DFT results

Task: estimate the r²SCAN result for monoclinic Ag₂HgSnS₃Se (Cm) ([010] axis strained uniaxially by +1%).
Answer: first-shell Sn bond distance (max.) 2.553 Å and average transverse strain -0.346 %

As measured, unstrained As2Se3 (phase not stated) has a smallest direct gap of 2.2 eV (single crystal, optical absorption and photoconduction).
Q: What does DSH give for monoclinic arsenic(III) selenide (P2₁/c) (uniaxial strain ∥ [001]: -3%, transverse dimensions constant)?
A: The theoretical smallest direct gap is 2.332 eV.